Computed values

| crystal | symmetry | system | theory | remark | result |
|---|---|---|---|---|---|
| Ge7S3SeTe3 | P1 | Se_S^{0} (site 2 of 3), 70-atom supercell | HSE06 | - | calculated widest gap in the density of states around EF 0.275 eV; calculated occupied-unoccupied gap 0.275 eV |
| Sr2IrGe | R3m | - | LDA | doubtful: it includes the strain energy of another functional's geometry | heat of formation -0.5 eV atom⁻¹ |